Compound	Case	Method	Remark	Bond length Br-Ti [Å]	Height above the adsorbate-free surface's top heavy atom [Å]
amorphous SiO₂ bearing 4.1 OH groups per square nanometer	Br atom (in Br2Ti; bonded to Ti; one of 2 alike) of the adsorbed product of the step O-H* + O-TiBr3* → (O)2TiBr2* + HBr (earlier: TiBr4 binds at O-H and loses Br as HBr), at a coverage of 0.69/nm²	r²SCAN+rVV10	one small patch, and a learned potential made the glass; the surface is metastable, as it has a lower form; the product may have lower forms	2.34	2.5